Calculated properties

[ωB97X-D3(BJ)] the reactant complex of the gas-phase protolysis W((CH3)3CN)2(N(CH3)2)2 + HCOOH → W((CH3)3CN)2(N(CH3)2)(HCOO) + HN(CH3)2, singlet: S − ΣS(free reactants) at 298 K, 1 bar = -169.4 J/(mol K), sum of Hirshfeld atomic charges Σq over the fragment from reactant 1 = 0.10 e
[ωB97X-D3(BJ)] post-reaction complex for the gas-phase ligand metathesis InH2Cl + AlH3 → InH3 + AlH2Cl, singlet state: S − ΣS(free reactants) at 298 K, 1 bar = -142.4 J/(mol K), internuclear distance R(In–Al) of the additional bond between the two reactant fragments = 2.74 angstrom, order of the additional indium-aluminum bond between the two reacting species from Mayer analysis = 0.33, internuclear distance R(In–H) of the additional bond between the two reactant fragments = 1.94 angstrom, order of the additional indium-hydrogen bond between the two reacting species from Mayer analysis = 0.37, internuclear distance R(H–Al) of the additional bond between the two reactant fragments = 1.72 angstrom
[ωB97X-D3(BJ)] reactant complex of the gas-phase protolysis Ir(Me-amd)(CO)2 + CH3OH → Ir(CH3O)(CO)2 + HMe-amd, singlet; HMe-amd: N,N'-dimethylacetamidine, Me-amd: N,N'-dimethylacetamidinate: S − ΣS(free reactants) at 298 K, 1 bar = -142.5 J/(mol K), sum of Hirshfeld atomic charges Σq over the fragment from reactant 1 = 0.05 e
[ωB97X-D3(BJ)] the reactant complex of the gas-phase oxidative addition TaHCp2 + N2H4 → TaH(NH2)2Cp2, triplet: S − ΣS(free reactants) at 298 K, 1 bar = -130.6 J/(mol K), sum of Hirshfeld atomic charges Σq over the fragment from reactant 1 = 0.04 e, summed atomic spin populations Σρ_spin of the reactant 1 fragment = 1.96
[ωB97X-D3(BJ)] reactant complex of the gas-phase ligand exchange MoH2(EtCp)2 + Zn(C2H5)2 → MoH(C2H5)(EtCp)2 + ZnH(C2H5), singlet state: S − ΣS(free reactants) at 298 K, 1 bar = -211.4 J/(mol K), internuclear distance R(Mo–Zn) of the additional bond between the two reactant fragments = 3.01 angstrom, order of the additional molybdenum-zinc bond between the two reacting species from Mayer analysis = 0.23, internuclear distance R(H–Zn) of the additional bond between the two reactant fragments = 2.07 angstrom, order of the additional hydrogen-zinc bond between the two reacting species from Mayer analysis = 0.12, sum of Hirshfeld atomic charges Σq over the fragment from reactant 1 = 0.25 e
[ωB97X-D3(BJ)] reactant complex of the gas-phase oxidative addition Ir(Me-amd)(CO)2 + N2H4 → Ir(Me-amd)(NH2)2(CO)2, singlet; Me-amd: N,N'-dimethylacetamidinate: S − ΣS(free reactants) at 298 K, 1 bar = -144.7 J/(mol K), sum of Hirshfeld atomic charges Σq over the fragment from reactant 1 = 0.00 e
[ωB97X-D3(BJ)] complex formed between RhCl(CO)2 and GeH3 prior to the gas-phase abstraction yielding Rh(CO)2 and GeH3Cl, calculated as a doublet: S − ΣS(free reactants) at 298 K, 1 bar = -142.1 J/(mol K), internuclear distance R(Rh–Ge) of the additional bond between the two reactant fragments = 2.40 angstrom, order of the additional rhodium-germanium bond between the two reacting species from Mayer analysis = 0.86, sum of Hirshfeld atomic charges Σq over the fragment from reactant 1 = -0.02 e, summed atomic spin populations Σρ_spin of the reactant 1 fragment = 0.93
[ωB97X-D3(BJ)] post-reaction complex for the gas-phase ligand metathesis MoO2Br2 + In(CH3)3 → MoO2(CH3)Br + In(CH3)2Br, singlet state: S − ΣS(free reactants) at 298 K, 1 bar = -185.2 J/(mol K), internuclear distance R(O–In) of the additional bond between the two reactant fragments = 2.28 angstrom, order of the additional oxygen-indium bond between the two reacting species from Mayer analysis = 0.25, sum of Hirshfeld atomic charges Σq over the fragment from reactant 1 = -0.19 e